Simulation summary

DFT-r2SCAN run on Nb3VS6 in No. 182 finished: worst-axis resistivity scaling figure of merit ρ0 × λ = 870 ×10⁻¹⁶ Ω m²
r2SCAN+U run on Sr2YCu2MnO7 in No. 46 finished: magnetic polarization J = 0.28 T
DFT-r2SCAN run on Pd5AgZn4 in No. 123 finished: interband part of Im ε(ω) at a photon energy of 3 eV = 9.1, interband part of Im ε(ω) at a photon energy of 5 eV = 6.4
r2SCAN+rVV10 run on HgSiAsH in P3m1 finished: DOS effective mass md* of the conduction band = 0.73 m0, effective density of states for electrons at room temperature = 1.5e+19 cm⁻³, energy of the next conduction band above the lowest one = 0.69 eV, effective mass of a hole (m*h) = 0.72 m0, DOS effective mass m*_DOS (holes) = 1.3 m0, NV (300 K) = 3.6e+19 cm⁻³